DFT results

[r²SCAN on r²SCAN+rVV10 geometries] 0.25 ML O(fcc)/Ir(111)-(2×2), Ti atom (bonded to 4 F, and to O of the surface) of intact adsorbed TiF4, coverage 0.98 per nm² (remark: partly dissociated, with a bond stretched by over 18%; a bond of the surface opens): Ti Bader charge (ground state) = 2.34 e, Bader charge of Ti with the core hole (hole charge included) = 2.08 e, ΔN_Bader of the adsorbate (core-hole state minus ground state, overestimates charge transfer) = 1.01
[DD-PBE0 on HSE06 geometries] β-Ga2O3 [C2/m], Hg replacing Ga (HgGa), charge +1, spin 1, on the Ga site with 6 O at a mean 2.00 Å, about Cs symmetry: net spin magnetization summed over all Ga sites = -0.01 electrons, net spin magnetization summed over all Hg sites = 0.41 electrons, net spin magnetization summed over all O sites = 1.60 electrons